Calculated properties

[r2SCAN] 4H-SiC (P63mc), Al on Si's site next to interstitial O, 4H polytype, charge -1, Cs symmetry, local vibrational mode: the only one, an asymmetric C-O-Si stretch: share of the mode's kinetic energy (on the defect's O) = 0.65, share of the mode's kinetic energy (on a C 1.42 Å from the defect's O) = 0.26, share of the mode's kinetic energy (on a Si 1.60 Å from the defect's O) = 0.06, angle of the motion from the c axis (for the defect's O) = 68 degrees
[r2SCAN] bixbyite In2O3 (Ia-3), C on O's site, charge +2, C1 symmetry, local vibrational mode: the 3rd highest of 3: share of the mode's kinetic energy (on an O 1.27 Å from the defect's C) = 0.41, share of the mode's kinetic energy (on an O 1.30 Å from the defect's C) = 0.40, share of the mode's kinetic energy (on the defect's C) = 0.18
[r2SCAN] diamond cubic silicon (Fd-3m), (C_{i} + Pt_{Si}) complex, charge +1, Cs symmetry, local vibrational mode: the 2nd highest of 2: share of the mode's kinetic energy (on the defect's C) = 0.72, share of the mode's kinetic energy (on a Si 1.84 Å from the defect's C) = 0.16, share of the mode's kinetic energy (on a Si 1.81 Å from the defect's C) = 0.12, angle of the motion from a ⟨100⟩ direction (for the defect's C) = 13 degrees
[r2SCAN] baddeleyite-type hafnia, (In_{Hf} + C_{O}) complex, charge 0, at a 3-fold site of O, C1 symmetry, local vibrational mode: the only one, mainly a stretch of O-C: share of the mode's kinetic energy (on the defect's C) = 0.59, share of the mode's kinetic energy (on an O 1.46 Å from the defect's C) = 0.38
[r2SCAN] wurtzite zinc(II) oxide, Si_{Zn}, charge +2, C3v symmetry, local vibrational mode: the highest of 3, 2-fold degenerate: share of the mode's kinetic energy (on the defect's Si) = 0.45, share of the mode's kinetic energy (on an O 1.66 Å from the defect's Si, the highest in share of 3 such) = 0.17, share of the mode's kinetic energy (on an O 1.66 Å from the defect's Si, the 2nd highest in share of 3 such) = 0.17, share of the mode's kinetic energy (on an O 1.66 Å from the defect's Si, the 3rd highest in share of 3 such) = 0.17
[r2SCAN] anatase titania, (H_{i} + Al_{Ti}) complex, charge 0, C1 symmetry, local vibrational mode: the 2nd highest of 2, a bend or wag of H across its bond to O: share of the mode's kinetic energy (on the defect's H) = 0.85, share of the mode's kinetic energy (on an O 0.98 Å from the defect's H) = 0.05, angle of the motion from the c axis (for the defect's H) = 83 degrees
[r2SCAN] monoclinic ZrO2 (P21/c), Ti on Zr's site next to interstitial O, charge 0, C1 symmetry, local vibrational mode: the only one, mainly a stretch of O-O (remark: the structure may be metastable in r2SCAN): share of the mode's kinetic energy (on the defect's O) = 0.50, share of the mode's kinetic energy (on an O 1.47 Å from the defect's O) = 0.49
[r2SCAN] α-quartz SiO2 (P3221), Hf on Si's site next to interstitial H, charge -1, C1 symmetry, local vibrational mode: the 3rd highest of 4, in a phonon gap: share of the mode's kinetic energy (on the defect's H) = 0.70, share of the mode's kinetic energy (on an O 2.16 Å from the defect's H) = 0.06, share of the mode's kinetic energy (on a Si 1.77 Å from the defect's H) = 0.04, angle of the motion from the c axis (for the defect's H) = 35 degrees
[r2SCAN] sinoite (disilicon dinitride oxide), (H_{i} + B_{Si}) complex, charge 0, C1 symmetry, local vibrational mode: the 2nd highest of 2, in a phonon gap: share of the mode's kinetic energy (on an O 0.96 Å from the defect's H) = 0.37, share of the mode's kinetic energy (on the defect's H) = 0.22, share of the mode's kinetic energy (on a nearby Si) = 0.16, share of the mode's kinetic energy (on an N 1.49 Å from the defect's B, the higher in share of 2 such) = 0.05, share of the mode's kinetic energy (on an N 1.49 Å from the defect's B, the lower in share of 2 such) = 0.02, share of the mode's kinetic energy (on an N 1.48 Å from the defect's B) = 0.02
[r2SCAN] zinc-blende InP (F-43m), Si on In's site next to a vacancy of In, charge -2, Cs symmetry, local vibrational mode: the 2nd highest of 6 found about its light atoms (remark: further local modes may be missing): share of the mode's kinetic energy (on the defect's Si) = 0.57, share of the mode's kinetic energy (on a P 2.33 Å from the defect's Si) = 0.20, share of the mode's kinetic energy (on a P 2.34 Å from the defect's Si, the higher in share of 2 such) = 0.10, share of the mode's kinetic energy (on a P 2.34 Å from the defect's Si, the lower in share of 2 such) = 0.08, angle of the motion from a ⟨100⟩ direction (for the defect's Si) = 21 degrees
[r2SCAN] wurtzite GaN (P63mc), B on Ga's site next to Zn on Ga's site, charge -1, C1 symmetry, local vibrational mode: the 3rd highest of 8 (remark: may lie within the host's longitudinal optical band): share of the mode's kinetic energy (on the defect's B) = 0.27, share of the mode's kinetic energy (on an N 1.70 Å from the defect's B) = 0.13, share of the mode's kinetic energy (on an N 1.68 Å from the defect's B) = 0.10, share of the mode's kinetic energy (on a nearby N, the higher in share of 2 such) = 0.08, share of the mode's kinetic energy (on an N 1.60 Å from the defect's B) = 0.07, share of the mode's kinetic energy (on a nearby N, the lower in share of 2 such) = 0.03
[r2SCAN] diamond-cubic germanium, (Si_{Ge} + N_{Ge}) complex, at the measured lattice, charge +1, C3v symmetry, local vibrational mode: the 2nd highest of 4, shared by the defect's N and Si, 2-fold degenerate: share of the mode's kinetic energy (on the defect's Si) = 0.48, share of the mode's kinetic energy (on the defect's N) = 0.43
[r2SCAN] α-aluminum oxide (R-3c), (H_{i} + Ga_{Al}) complex, charge +1, C1 symmetry, local vibrational mode: the 2nd highest of 3, a bend or wag of H across its bond to O: share of the mode's kinetic energy (on the defect's H) = 0.94, angle of the motion from the c axis (for the defect's H) = 53 degrees
[r2SCAN] 2H-molybdenum disulphide, H_{i}, 2H polytype, at the measured lattice, charge -1, Cs symmetry, local vibrational mode: the 2nd highest of 3, a bend or wag of H across its bond to S: share of the mode's kinetic energy (on the defect's H) = 0.97, share of the mode's kinetic energy (on an S 1.43 Å from the defect's H) = 0.02, angle of the motion from the c axis (for the defect's H) = 38 degrees
[r2SCAN] β-Ga2O3 (C2/m), interstitial H, charge +1, Cs symmetry, local vibrational mode: the highest of 3, mainly a stretch of O-H: share of the mode's kinetic energy (on the defect's H) = 0.91, share of the mode's kinetic energy (on an O 1.06 Å from the defect's H) = 0.08
[r2SCAN] InGaZnO4 (P2/m), Si on Ga's site next to a vacancy of O, Ga and Zn ordered in rows, charge +1, C1 but nearly Cs symmetry, local vibrational mode: the highest of 4, mainly a stretch of O-Si: share of the mode's kinetic energy (on an O 1.63 Å from the defect's Si) = 0.51, share of the mode's kinetic energy (on the defect's Si) = 0.41, share of the mode's kinetic energy (on an O 1.64 Å from the defect's Si) = 0.04